DFT results

| Compound | Case | Functional | Remark | Result |
|---|---|---|---|---|
| amorphous SiO2 with 4.1 Si-CH3 per nm² | F atom (bonded to Si of the surface) of reacted XeF2 (split into Xe (with no bond to the surface), CH3F (with CH3 from the slab, with no bond to the surface) and F (on Si)), coverage 0.69 per nm² | PBEsol ΔSCF on r2SCAN+rVV10 geometries | not checked against measurements; one small patch, and a learned potential made the glass; other products may be lower | F 1s binding energy shift relative to F bonded to Xe in gas-phase XeF2 0.08 eV |
| hydroxylated α-Al2O3(0001), with 15.3 bridging OH per nm² | F atom (bonded to C; one of 3 alike) of intact adsorbed CF3COOH, coverage 0.73 per nm² | HSE06 ΔSCF on r2SCAN+rVV10 geometries | not checked against measurements; partly dissociated, with a bond stretched by over 18% | F 1s binding energy shift relative to F bonded to C in gas-phase CF3COOH -1.94 eV |